DFT results

| Formula | Theory | Remark | Static dielectric constant ε0 |
|---|---|---|---|
| In0.56Ga0.29W0.15O1.72 glass | r2SCAN | a learned potential made the glass | 14.9 |
| Al0.6Zr0.26Mg0.14O1.56 glass | r2SCAN | a learned potential made the glass | 12.7 |
| Ti0.8Nb0.2O2.1 glass | r2SCAN | a learned potential made the glass | 31.0 |
| La0.57Mg0.43O1.28 glass | r2SCAN | a learned potential made the glass | 21.4 |